{"formula": "CsGdPo2", "sg": "R-3m", "case": "155Gd Mössbauer spectrum", "xc": "r²SCAN+rVV10", "isomer shift δ at the Gd site referred to a source embedded in SmPd3 [mm/s]": 0.54, "Gd quadrupole coupling constant [mm/s]": 0.26, "EFG V_zz (Gd) [×10²¹ V/m²]": 0.60, "electric field gradient asymmetry η at the gadolinium nucleus": 0.13}
{"formula": "AlZnGd3S7", "sg": "P63, No. 173", "case": "Mössbauer hyperfine parameters of 155Gd", "xc": "r2SCAN", "isomer shift δ at the Gd site referred to a source embedded in SmPd3 [mm/s]": 0.58, "Gd quadrupole coupling constant [mm/s]": -4.59, "EFG V_zz (Gd) [×10²¹ V/m²]": -10.4, "electric field gradient asymmetry η at the gadolinium nucleus": 0.16}
{"formula": "CuGdCaS3", "sg": "Cmcm, No. 63", "case": "Mössbauer hyperfine parameters of 155Gd", "xc": "r2SCAN", "isomer shift δ at the Gd site referred to a source embedded in SmPd3 [mm/s]": 0.54, "Gd quadrupole coupling constant [mm/s]": 2.30, "EFG V_zz (Gd) [×10²¹ V/m²]": 5.22, "electric field gradient asymmetry η at the gadolinium nucleus": 0.23}
{"formula": "PaGdBa2O6", "sg": "C2/m, No. 12", "case": "Mössbauer hyperfine parameters of 155Gd", "xc": "r2SCAN", "isomer shift δ at the Gd site referred to a source embedded in SmPd3 [mm/s]": 0.46, "Gd quadrupole coupling constant [mm/s]": -1.98, "EFG V_zz (Gd) [×10²¹ V/m²]": -4.49, "electric field gradient asymmetry η at the gadolinium nucleus": 0.35}
{"formula": "Gd3Ag3GeSi2", "sg": "P-62m", "case": "155Gd Mössbauer spectrum", "xc": "r2SCAN", "isomer shift δ at the Gd site referred to a source embedded in SmPd3 [mm/s]": 0.46, "electric field gradient asymmetry η at the gadolinium nucleus": 0.39}
{"formula": "NaGdCoWO6", "sg": "P21", "case": "155Gd Mössbauer spectrum", "xc": "r2SCAN", "isomer shift δ at the Gd site referred to a source embedded in SmPd3 [mm/s]": 0.57, "Gd quadrupole coupling constant [mm/s]": -4.95, "EFG V_zz (Gd) [×10²¹ V/m²]": -11.2, "electric field gradient asymmetry η at the gadolinium nucleus": 0.25}
{"formula": "hcp Gd", "sg": "P63/mmc", "case": "155Gd Mössbauer spectrum", "xc": "r2SCAN", "isomer shift δ at the Gd site referred to a source embedded in SmPd3 [mm/s]": 0.03, "Gd quadrupole coupling constant [mm/s]": 0.67, "EFG V_zz (Gd) [×10²¹ V/m²]": 1.52, "electric field gradient asymmetry η at the gadolinium nucleus": 0.00}
{"formula": "NiGdGe3", "sg": "Cmmm, No. 65", "case": "Mössbauer hyperfine parameters of 155Gd", "xc": "r2SCAN", "isomer shift δ at the Gd site referred to a source embedded in SmPd3 [mm/s]": 0.63, "Gd quadrupole coupling constant [mm/s]": -1.19, "EFG V_zz (Gd) [×10²¹ V/m²]": -2.71, "electric field gradient asymmetry η at the gadolinium nucleus": 0.65}
{"formula": "GdBiO4", "sg": "C2/c", "case": "155Gd Mössbauer spectrum", "xc": "r2SCAN", "isomer shift δ at the Gd site referred to a source embedded in SmPd3 [mm/s]": 0.53, "Gd quadrupole coupling constant [mm/s]": -4.05, "EFG V_zz (Gd) [×10²¹ V/m²]": -9.19, "electric field gradient asymmetry η at the gadolinium nucleus": 0.17}
{"formula": "KGdCdTe3", "sg": "Cmcm", "case": "155Gd Mössbauer spectrum", "xc": "r²SCAN+rVV10", "isomer shift δ at the Gd site referred to a source embedded in SmPd3 [mm/s]": 0.56, "Gd quadrupole coupling constant [mm/s]": 3.66, "EFG V_zz (Gd) [×10²¹ V/m²]": 8.32, "electric field gradient asymmetry η at the gadolinium nucleus": 0.08}
{"formula": "GdTeCl", "sg": "P4/nmm", "case": "155Gd Mössbauer spectrum", "xc": "r²SCAN+rVV10", "isomer shift δ at the Gd site referred to a source embedded in SmPd3 [mm/s]": 0.66, "Gd quadrupole coupling constant [mm/s]": -1.38, "EFG V_zz (Gd) [×10²¹ V/m²]": -3.14, "electric field gradient asymmetry η at the gadolinium nucleus": 0.01}
{"formula": "PtGdF7", "sg": "P21/c, No. 14", "case": "Mössbauer hyperfine parameters of 155Gd", "xc": "r2SCAN", "isomer shift δ at the Gd site referred to a source embedded in SmPd3 [mm/s]": 0.63, "Gd quadrupole coupling constant [mm/s]": -4.64, "EFG V_zz (Gd) [×10²¹ V/m²]": -10.5, "electric field gradient asymmetry η at the gadolinium nucleus": 0.23}
{"formula": "RbGdTe2O8", "sg": "C2/c", "case": "155Gd Mössbauer spectrum", "xc": "r2SCAN", "isomer shift δ at the Gd site referred to a source embedded in SmPd3 [mm/s]": 0.56, "Gd quadrupole coupling constant [mm/s]": 2.78, "EFG V_zz (Gd) [×10²¹ V/m²]": 6.32, "electric field gradient asymmetry η at the gadolinium nucleus": 0.75}
{"formula": "Ru4BiGd3O14", "sg": "R-3m, No. 166", "case": "Mössbauer hyperfine parameters of 155Gd", "xc": "r2SCAN", "isomer shift δ at the Gd site referred to a source embedded in SmPd3 [mm/s]": 0.54, "Gd quadrupole coupling constant [mm/s]": -11.02, "EFG V_zz (Gd) [×10²¹ V/m²]": -25.0}
{"formula": "Ga2Au2ZrGd", "sg": "P-6m2, No. 187", "case": "Mössbauer hyperfine parameters of 155Gd", "xc": "r2SCAN", "isomer shift δ at the Gd site referred to a source embedded in SmPd3 [mm/s]": 0.50, "Gd quadrupole coupling constant [mm/s]": -4.81, "EFG V_zz (Gd) [×10²¹ V/m²]": -10.9, "electric field gradient asymmetry η at the gadolinium nucleus": 0.00}
{"formula": "Pt3GdBa4O12", "sg": "C2/m, No. 12", "case": "Mössbauer hyperfine parameters of 155Gd", "xc": "r2SCAN", "isomer shift δ at the Gd site referred to a source embedded in SmPd3 [mm/s]": 0.46, "Gd quadrupole coupling constant [mm/s]": -1.76, "EFG V_zz (Gd) [×10²¹ V/m²]": -4.01, "electric field gradient asymmetry η at the gadolinium nucleus": 0.16}
{"formula": "GdRh4B4", "sg": "P42/nmc", "case": "155Gd Mössbauer spectrum", "xc": "r2SCAN", "isomer shift δ at the Gd site referred to a source embedded in SmPd3 [mm/s]": 0.51, "Gd quadrupole coupling constant [mm/s]": -5.14, "EFG V_zz (Gd) [×10²¹ V/m²]": -11.7, "electric field gradient asymmetry η at the gadolinium nucleus": 0.00}
{"formula": "Gd(NO3)3", "sg": "P21/c", "case": "155Gd Mössbauer spectrum", "xc": "r²SCAN+rVV10", "isomer shift δ at the Gd site referred to a source embedded in SmPd3 [mm/s]": 0.63, "Gd quadrupole coupling constant [mm/s]": -2.89, "EFG V_zz (Gd) [×10²¹ V/m²]": -6.56, "electric field gradient asymmetry η at the gadolinium nucleus": 0.67}
{"formula": "Ru3GdB2", "sg": "P6/mmm, No. 191", "case": "Mössbauer hyperfine parameters of 155Gd", "xc": "r2SCAN", "isomer shift δ at the Gd site referred to a source embedded in SmPd3 [mm/s]": 0.31, "Gd quadrupole coupling constant [mm/s]": 11.85, "EFG V_zz (Gd) [×10²¹ V/m²]": 26.9, "electric field gradient asymmetry η at the gadolinium nucleus": 0.00}
{"formula": "Al3Pd2Gd", "sg": "P6/mmm, No. 191", "case": "Mössbauer hyperfine parameters of 155Gd", "xc": "r2SCAN", "isomer shift δ at the Gd site referred to a source embedded in SmPd3 [mm/s]": 0.49, "Gd quadrupole coupling constant [mm/s]": 5.49, "EFG V_zz (Gd) [×10²¹ V/m²]": 12.5, "electric field gradient asymmetry η at the gadolinium nucleus": 0.01}
{"formula": "Gd2Te4O11", "sg": "C2/c, No. 15", "case": "Mössbauer hyperfine parameters of 155Gd", "xc": "r2SCAN", "isomer shift δ at the Gd site referred to a source embedded in SmPd3 [mm/s]": 0.56, "Gd quadrupole coupling constant [mm/s]": 3.11, "EFG V_zz (Gd) [×10²¹ V/m²]": 7.06, "electric field gradient asymmetry η at the gadolinium nucleus": 0.97}
{"formula": "Ir4GdB4", "sg": "P42/n, No. 86", "case": "Mössbauer hyperfine parameters of 155Gd", "xc": "r2SCAN", "isomer shift δ at the Gd site referred to a source embedded in SmPd3 [mm/s]": 0.62, "Gd quadrupole coupling constant [mm/s]": 5.72, "EFG V_zz (Gd) [×10²¹ V/m²]": 13.0, "electric field gradient asymmetry η at the gadolinium nucleus": 0.00}
{"formula": "Cu3Gd2TlS5", "sg": "Cmcm, No. 63", "case": "Mössbauer hyperfine parameters of 155Gd", "xc": "r2SCAN", "isomer shift δ at the Gd site referred to a source embedded in SmPd3 [mm/s]": 0.53, "Gd quadrupole coupling constant [mm/s]": -2.66, "EFG V_zz (Gd) [×10²¹ V/m²]": -6.05, "electric field gradient asymmetry η at the gadolinium nucleus": 0.46}
{"formula": "NaGdTeS", "sg": "R3m", "case": "155Gd Mössbauer spectrum", "xc": "r²SCAN+rVV10", "isomer shift δ at the Gd site referred to a source embedded in SmPd3 [mm/s]": 0.53, "Gd quadrupole coupling constant [mm/s]": 1.40, "EFG V_zz (Gd) [×10²¹ V/m²]": 3.17, "electric field gradient asymmetry η at the gadolinium nucleus": 0.01}